DD-RSH-CAM gives Mg on Ga's site in Ga2TeS2 [Cc] (site 4a at 0.15 0.41 0.48) (remark: further charges may be stable) a donor level (1+/0) above Ev of 0.22 eV, a donor level (1+/0) below Ec of 2.68 eV, an acceptor level (0/1-) above Ev of 0.54 eV and an acceptor level (0/1-) below Ec of 2.36 eV.